* open-framework Si (Si24) (Cmcm), Te substitutional (site 2 of 3), 1 of 36 replaced: MS0 (remark: doubtful) net μ_spin per cell 0.223 μB, highest spin magnetic moment among all atomic sites 0.033 μB
* delafossite CuInO₂, Bi-on-Cu substitution, 1 of 7 replaced: WC (remark: doubtful: the moment doesn't fit the electron count, so bands are partly filled on this k-mesh) net μ_spin per cell 1.336 μB, highest spin magnetic moment among all atomic sites 0.433 μB